HISS predicts that the Ba–Ta complex (Ba_Hf–Ta_Hf) in monoclinic hafnium dioxide [P2_1/c] (net magnetization 0 μB (q = -1), 1 μB (q = -2)) (remark: the host also self-traps holes; such values missed their lab check) has a vertical transition energy for radiative hole capture, initial charge state -2 of 4.50 eV. HISS gives the W–H complex (W_Hf–H_i) in HfZrO4 (hafnium zirconate) [Pc] (net magnetization 1 μB (q = 0), 2 μB (q = -1), metastable geometry for q = 0) (remark: such values missed their lab check) a vertical emission energy for radiative capture of an electron by the defect in charge state 0 of 0.86 eV and a vertical optical transition energy for electron ionization at q = -1 of 3.22 eV. HISS gives the Ge–Zn complex (Ge_Si–Zn_Si) in elemental silicon-I (net magnetization 1 μB (q = -1), 0 μB (q = -2)) (remark: such values missed their lab check) a vertical emission energy for radiative capture of an electron by the defect in charge state -1 of 0.33 eV, a vertical optical transition energy for electron ionization at q = -2 of 0.75 eV, a vertical transition energy for radiative hole capture, initial charge state -2 of 0.67 eV and a vertical photoionization energy for hole emission from charge state -1 of 1.09 eV.